DFT results

r2SCAN with HSE06's shift gives amorphous Sb7Te79S14 (remark: a learned potential made the glass) a refractive index at 1550 nm of 4.636.
r2SCAN with HSE06's shift gives amorphous As20Ge15Se45Te20 (remark: a learned potential made the glass) a refractive index at 1550 nm of 2.962.
r2SCAN with HSE06's shift predicts that amorphous Ge$_{18}$S$_{82}$ (remark: a learned potential made the glass) has a refractive index at 1550 nm of 2.055.
r2SCAN with HSE06's shift gives amorphous In$_{20}$Ge$_{15}$As$_{12}$Te$_{53}$ (remark: a learned potential made the glass) a refractive index at 1550 nm of 4.065.
r2SCAN with HSE06's shift predicts that amorphous Ge$_{43}$Se$_{57}$ (remark: a learned potential made the glass) has a refractive index at 1550 nm of 3.022.
r2SCAN with HSE06's shift predicts that amorphous Ge$_{20}$Te$_{30}$Se$_{25}$S$_{25}$ (remark: a learned potential made the glass) has a refractive index at 1550 nm of 2.866.
r2SCAN with HSE06's shift predicts that amorphous Ge15Si15Te57Se13 (remark: a learned potential made the glass) has a refractive index at 1550 nm of 3.280.
r2SCAN with HSE06's shift gives amorphous Ga26Ge12Se62 (remark: a learned potential made the glass) a refractive index at 1550 nm of 2.522.
r2SCAN with HSE06's shift predicts that amorphous Ge$_{10}$Sb$_{40}$Se$_{50}$ (remark: a learned potential made the glass) has a refractive index at 1550 nm of 3.640.
r2SCAN with HSE06's shift gives amorphous Sb30Ga10Se50Te10 (remark: a learned potential made the glass) a refractive index at 1550 nm of 3.255.
r2SCAN with HSE06's shift predicts that amorphous As$_{40}$P$_{15}$S$_{45}$ (remark: a learned potential made the glass) has a refractive index at 1550 nm of 2.741.
r2SCAN with HSE06's shift predicts that amorphous P10Te64Se26 (remark: a learned potential made the glass) has a refractive index at 1550 nm of 4.222.
r2SCAN with HSE06's shift gives amorphous Ge$_{13}$Sb$_{30}$Se$_{57}$ (remark: a learned potential made the glass) a refractive index at 1550 nm of 3.224.
r2SCAN with HSE06's shift predicts that amorphous Ge$_8$Sb$_{35}$Te$_{10}$Se$_{47}$ (remark: a learned potential made the glass) has a refractive index at 1550 nm of 3.595.
r2SCAN with HSE06's shift gives amorphous Ge$_{18}$Te$_{34}$Se$_{48}$ (remark: a learned potential made the glass) a refractive index at 1550 nm of 3.063.
r2SCAN with HSE06's shift predicts that amorphous Sb$_5$Te$_{49}$Se$_{46}$ (remark: a learned potential made the glass) has a refractive index at 1550 nm of 4.252.
r2SCAN with HSE06's shift gives amorphous Si35Te50Se15 (remark: a learned potential made the glass) a refractive index at 1550 nm of 2.684.
r2SCAN with HSE06's shift predicts that amorphous Ge$_{23}$Se$_{77}$ (remark: a learned potential made the glass) has a refractive index at 1550 nm of 2.490.
r2SCAN with HSE06's shift predicts that amorphous Ge$_{36}$Te$_{30}$Se$_{34}$ (remark: a learned potential made the glass) has a refractive index at 1550 nm of 3.376.
r2SCAN with HSE06's shift predicts that amorphous Ge$_{20}$Te$_{32}$Se$_{48}$ (remark: a learned potential made the glass) has a refractive index at 1550 nm of 3.007.
r2SCAN with HSE06's shift gives amorphous Ge$_{15}$Te$_5$Se$_{80}$ (remark: a learned potential made the glass) a refractive index at 1550 nm of 2.599.
r2SCAN with HSE06's shift gives amorphous Ge$_{14}$Sb$_{19}$Te$_{67}$ (remark: a learned potential made the glass) a refractive index at 1550 nm of 4.829.
r2SCAN with HSE06's shift gives amorphous Sb28Si14Se58 (remark: a learned potential made the glass) a refractive index at 1550 nm of 2.896.
r2SCAN with HSE06's shift predicts that amorphous Ge$_{18}$As$_{26}$S$_{56}$ (remark: a learned potential made the glass) has a refractive index at 1550 nm of 2.354.